Computed values

YB2 contact on Si (111) | r²SCAN | interface energy: 0.78 J/m²